Simulation summary

Crystal, Symmetry, Method, Remark, Result
ThCr2Si2-type Co2P2Sr, "I4/mmm, tetragonal", r2SCAN + SOC, -, magnetocrystalline anisotropy constant -0.31 MJ/m³; E_MAE -0.079 meV per magnetic atom; net spin magnetization 0.16 T
Bi2CuPtO6, P21/c, r²SCAN, -, G 37.0 GPa; Young's modulus (Y) 95.9 GPa; negative ratio of transverse to axial strain 0.30; density 9.81 g/cm3; incompressibility K 54.5 GPa; Ranganathan–Ostoja-Starzewski anisotropy index 3.5
hexagonal CaSiZn, "P63/mmc, hexagonal", r²SCAN, "metallic, and in good metals electrons carry most of the heat", electron thermal conductivity ke at 300 K (WF law) 9.2 W/m-K; B/G 1.22; longitudinal speed of sound 6.00 km/s; transverse wave speed cT 3.76 km/s; average sound velocity 4.14 km/s; Debye temperature 446 K; amorphous limit of the lattice thermal conductivity 0.99 W/m-K
monoclinic AlNi6V3, "P21/m, monoclinic", r²SCAN, -, number of 3d electrons per vanadium atom in filled states 4.0; occupied V 3d band center relative to the Fermi level -2.14 eV; number of 3d electrons per nickel atom in filled states 8.8; occupied Ni 3d band center relative to the Fermi level -2.35 eV; number of 3p electrons per aluminum atom in filled states 2.6; occupied Al 3p band center relative to the Fermi level -4.33 eV